Calculated properties

[r2SCAN ΔSCF] amorphous In-Ga-Zn oxide (In:Ga:Zn = 4:1:1), Ga atom (neighbours O at 1.87, 1.92, 1.93, 1.93 and 2.00 Å; nearest metal In at 2.96 Å), defect-free, quenched sample 3 (remark: not checked against measurements; a learned potential made the glass): Ga 2p XPS binding energy shift vs. the mean over Ga atoms in the defect-free film = -0.07 eV
[r2SCAN+rVV10//rev-vdW-DF2] elementary step SiCl(CH3)2* + * → SiClCH3* + CH3* on Ru(0001) (remark: the same calculation in rev-vdW-DF2 missed its lab check): forward activation barrier from the adsorbed reactant = 0.20 eV
[scalar-relativistic r2SCAN] free pair of neutral yttrium and lutetium atoms, stationary Y atom bombarded by Lu at the stated lab energy, classical treatment, repulsive wall only, lowest state found (remark: not checked against measurements): cross-section for nuclear stopping at an energy of 297 eV = 657 eV Å², cross-section for nuclear stopping at an energy of 890 eV = 1270 eV Å², cross-section for nuclear stopping at an energy of 2968 eV = 2410 eV Å², cross-section for nuclear stopping at an energy of 8904 eV = 4020 eV Å²
[rev-vdW-DF2//r2SCAN+rVV10] hydroxylated anatase TiO2(001) with 4.7 singly coordinated OH per nm², after adsorbing 4.7 HF per nm², removal of one surface atom as TiF4(g), 1.28 nm² supercell (remark: not checked against measurements; a rebuilt layer, which a real surface needn't reach; an upper bound): removal energy of the most easily removed site found, with surface species providing any ligands = 3.06 eV
[r2SCAN+rVV10] Ti(OEt)4 adsorbed on bare C54-TiSi2(001), molecular adsorbate, areal density 0.64 nm⁻² (remark: the thin slab distorts; the surface is metastable, as it has a lower form): adsorbate charge state from Bader charge analysis (net charge, electron gain negative) = -0.56 e, ΔΦ = -0.49 eV
[r2SCAN+rVV10] perovskite LaAlO3, (110) film at +2% biaxial strain, space group C2/c (remark: not checked against measurements): strain energy referenced to the fully relaxed, stress-free cell = 55.4 meV per formula unit, average in-plane stress σ_avg (> 0 for tension) = 8.1 GPa
[LDA] polar o-ZrO2 with 6.25% of the cations replaced by Er and 1.56% of the O sites left vacant as compensation, coherently strained (111) film, +2% biaxial, disorder represented by one Zr30Er2O63 quasirandom cell, single ferroelectric domain, 1-axis long, 3-axis parallel to the fluorite-referenced polarization (remark: not checked against measurements): piezoelectric constant e33 = -1.28 C/m2, piezoelectric constant e31 = -1.08 C/m2, piezoelectric constant e32 = -1.64 C/m2, piezoelectric constant e15 = -0.13 C/m2, piezoelectric constant e24 = 0.87 C/m2
[PBEsol] hydroxylated m-HfO2(-111) with 2.3 terminal and 2.3 bridging OH groups per nm², band of the bend of OH bonded to two Hf (the lower in wavenumber of 2 such; one mode per cell) at the reacting site after the step O-H* + O-HfCl3* → (O)2HfCl2* + HCl (earlier: HfCl4 binds at O-H and loses Cl as HCl), 1.3 nm² surface cell (remark: such values missed their lab check in r2SCAN+rVV10; the product may have lower forms): harmonic vibrational frequency = 1000 1/cm